{"compound": "PbSbO2I", "space_group": "Cmcm", "method": "r2SCAN", "distance to the next valence band [eV]": 0.32}
{"compound": "CsMgScS3", "space_group": "Cmcm", "method": "r²SCAN+rVV10", "distance to the next valence band [eV]": 0.00}